## MoCl2 (C2/m)
r²SCAN+U+rVV10 results
total magnetic moment per atom: 0.0 μB/atom